Computed values

With PBE+U, we obtain for GdPd2Al (Pnma) a lattice constant a of 7.402 Å, a lattice constant b of 7.083 Å and a lattice constant c of 5.804 Å.
Calculations on a 2D sheet of NbMoS4 (+1.5% uniaxial strain in its plane, at right angles to a shortest lattice vector, other dimensions held) with PBE yield a calculated band gap of 0.00 eV.
With HSE06, we obtain for Al3As2Sb (P3m1) a calculated smallest direct gap of 1.266 eV.
With LDA, we obtain for Cs2CdSeSO6 (R-3m) (R-3m order with 100% unlike pairs) (remark: doubtful: it includes the strain energy of another functional's geometry) a formation energy of -1.57 eV/atom.